Simulation summary

CdSnAsP (I212121), (001) surface / r2SCAN+rVV10 / surface energy 0.76 J m⁻²
Cs2WO4 (C2/m), (20-1) surface / r2SCAN / surface energy 0.17 J m⁻²
IrBeB3 (Pmn21), (100) surface / PBEsol / surface energy 2.52 J m⁻²
(10-11) hexagonal CsBaSb surface (P-62m) / r2SCAN (remark: may be polar) / surface energy 0.34 J m⁻²